{"formula": "monoclinic hafnium oxide", "sg": "P21/c", "case": "Ta_{Hf}–Sc_{Hf} center, charge +1, spin 1/2, about C1 symmetry, nucleus: O with 3 Hf at 2.04 to 2.18 Å, 2.72 Å from the atom with the most spin", "xc": "PBEsol on HSE06 geometries", "isotropic ¹⁷O hyperfine constant A_iso [MHz]": -6.27, "anisotropic part b of the ¹⁷O hyperfine interaction (A∥ = a_iso + 2b) [MHz]": -11.9, "Voronoi spin population of the atom [electrons]": 0.076}
{"formula": "θ-alumina", "sg": "C2/m", "case": "Hf_{Al}, charge 0, spin 1/2, on the Al site with 6 O at a mean 1.93 Å, about Cs symmetry, nucleus: O with 3 Al at 1.78 to 1.84 Å, 3.15 Å from the atom with the most spin", "xc": "DD-PBE0 on HSE06 geometries", "isotropic ¹⁷O hyperfine constant A_iso [MHz]": -96.5, "anisotropic part b of the ¹⁷O hyperfine interaction (A∥ = a_iso + 2b) [MHz]": -9.31, "eQV_zz/h at the ¹⁷O nucleus [MHz]": 3.52, "Voronoi spin population of the atom [electrons]": 0.079}